Simulation summary

When BaOsO3 (space group Pm-3m) (no spin) is calculated with r²SCAN, the volume is 12.9 Å³ per atom.